Computed values

TiAs2O6F2 [P-3m1, trigonal], in the HfAs2O6F2 lattice by HSE06+D3 → mean nearest-neighbor separation 1.702 angstrom, mean bond length between the Ti site and its 6 nearest neighbours 1.958 angstrom
Sn3Ge5 [Cm], +3% biaxial strain in the (001) plane by optB88-vdW → N(E) within ~0.2 eV of EF 0.109 states/eV per atom, energy relative to the unstrained structure 13.85 meV/atom, ⟨σ∥⟩ (tension positive) 2.454 GPa
Pt8NiAg [P2/m] by DFT-HSE06 → computed band gap Eg 0.00 eV
ZnSc2O [R3m, rhombohedral], in the MgSc2O lattice by DFT (LDA) → N(E) within ~0.2 eV of EF 0.837 states/eV per atom, avg. Fermi velocity vF 2.245 10⁵ m/s
RuIrAu2 [I-4m2, tetragonal] by DFT-PBEsol → atomic volume 15.2 A^3/atom
MoRh2 [Immm, orthorhombic] by DFT-HSE06 → formation enthalpy -0.22 eV atom⁻¹
ZrNb3CN3 [Amm2] by PET-OMAD-S (machine-learned potential) → formation enthalpy -1.25 eV atom⁻¹
CaPdAg [Imma, orthorhombic], in the CaPdCu lattice by r²SCAN+rVV10+SOC → N(E) within ~0.2 eV of EF 0.274 states/eV per atom
AgMg5 [P-62m] by DFT (LDA) → formation enthalpy -0.08 eV atom⁻¹
Ta4Nb3W [P4/mmm] by DFT-PBEsol → N(E) within ~0.2 eV of EF 1.248 states/eV per atom, GH 58.22 GPa, Young's modulus (Voigt–Reuss–Hill average) 159.8 GPa, elastic stiffness constant C11 299.8 GPa, elastic stiffness constant C12 163.9 GPa, elastic stiffness constant C13 164.8 GPa
Sc2S [P-3m1] by DFT-PBEsol → N(E) within ~0.2 eV of EF 0.945 states/eV per atom, avg. Fermi velocity vF 2.182 10⁵ m/s
SnPb2SiO8 [C2/m] by DFT-PBEsol (remark: without LO-TO splitting) → highest-frequency Γ mode without LO–TO splitting 709 cm^-1
CaSr3S4 [P4/mmm] by DFT (LDA) → B0 60 GPa
Lu6Pb3O2 [I4/mmm] by DFT (LDA) → formation enthalpy -1.47 eV atom⁻¹
TiV3 [Fm-3m] by DFT-PBEsol → atomic volume 13.7 A^3/atom
CsRbSrS2O8 [R3m, rhombohedral] by r²SCAN+D3(BJ) → CBM effective mass 0.48 m_0